Computed values

| Crystal | Symmetry | Case | experiment | Theory | Remark | Result |
|---|---|---|---|---|---|---|
| Ti$_{6}$AlSiC$_{4}$ | P$\bar{6}$m2 | - | - | DFT-r2SCAN | - | average volume per atom 12 Å³ per atom |
| Lu$_{2}$SSeH$_{2}$ | P$\bar{3}$m1 | - | - | MACE-MPA-0+D3(BJ) (machine-learned potential) | - | average volume per atom 15 Å³ per atom |
| NbWAu$_{8}$ | Cmmm | - | - | DFT-r2SCAN | - | lowest optical phonon frequency at Γ (imaginary shown as negative) 41.47 cm-1 |
| K$_{2}$PdS$_{2}$ | Cmc2$_{1}$ | - | - | PET-OMAD-S (machine-learned potential) | - | ΔH$_{f}$ -0.9 eV atom⁻¹ |
| WSi$_{2}$C$_{3}$ | P3m1 | - | - | DFT-r2SCAN | - | ρλ figure of merit for c-axis transport 53.13 10⁻¹⁶ Ω m² |
| AlCo$_{3}$Pt$_{2}$ | P2/m | - | - | DFT-PBEsol | without LO-TO splitting | maximum zone-center phonon frequency (no LO-TO splitting) 365 cm-1 |
| ScOBr | Imma | - | - | r²SCAN+D3(BJ) | - | lowest optical phonon frequency at Γ (imaginary shown as negative) 46.69 cm-1 |
| ordered In$_{0.5}$Al$_{0.5}$Ge | P4/mmm | - | - | PET-MAD-S 1.6 (machine-learned potential) | - | elastic stiffness coefficient c$_{11}$ 47.97 GPa; elastic stiffness coefficient c$_{12}$ 61.24 GPa; elastic stiffness coefficient c$_{13}$ 42.74 GPa; elastic stiffness coefficient c$_{33}$ 49.52 GPa; elastic stiffness coefficient c$_{44}$ 9.53 GPa |
| YNiInSi$_{2}$ | I$\bar{4}$m2 | - | - | DFT-PBEsol | - | bulk elastic modulus 110 GPa |
| YRu$_{2}$Ga$_{2}$B | P4/mmm | - | - | SevenNet-l3i5 (machine-learned potential) | - | average volume per atom 16 Å³ per atom |
| KAgCl2 | P-4m2 | - | - | DFT-HSE06 | - | theoretical smallest direct gap 3.052 eV |
| KAg$_{2}$PO$_{4}$ | I$\bar{4}$2m | - | - | DFT-PBEsol | - | lowest optical phonon frequency at Γ (imaginary shown as negative) -38.87 cm-1; mean electronic dielectric constant ε$_{∞}$ 3.761; n$_{avg}$ (long-wavelength limit, mean over directions) 1.939 |
| wurtzite GaN | P63mc | - | formation enthalpy -160 kJ/mol | MACE-MPA-0 (machine-learned potential) | - | ΔH$_{f}$ -0.5 eV atom⁻¹ |
| Y$_{2}$Ir$_{2}$Cu | Immm | - | - | DFT-r2SCAN | - | DOS within ~0.2 eV of E$_{F}$ 0.557 states/eV per atom; ħω_p (directional average) 3.960 eV; orientation-averaged ρλ product 15.95 10⁻¹⁶ Ω m² |
| ordered Ge$_{0.75}$Si$_{0.25}$ | R3m | - | - | DFT-PBEsol | without LO-TO splitting | maximum zone-center phonon frequency (no LO-TO splitting) 391 cm-1 |
| CuInGeS$_{4}$ | I$\bar{4}$ | (100) in-plane biaxial strain of +3%, no out-of-plane cell relaxation | - | DFT-r2SCAN | - | lowest optical phonon frequency at Γ (imaginary shown as negative) 79.44 cm-1; mean electronic dielectric constant ε$_{∞}$ 6.683; n$_{avg}$ (long-wavelength limit, mean over directions) 2.585 |